Simulation summary

bixbyite diindium trioxide, C replacing O neighboring Ga replacing In (CO–GaIn), charge +3, spin 1/2, on the In site with 6 O at a mean 2.19 Å, about C1 symmetry, nucleus: In with 5 O at 2.06 to 2.17 Å, 3.53 Å from the atom with the most spin by hybrid DFT (HSE06) (remark: probably depends on the cell's size; the isotropic part lacks core polarization) => isotropic ¹¹⁵In hyperfine coupling a 608 MHz, axial ¹¹⁵In hyperfine coupling b (A∥ = a + 2b) 6.80 MHz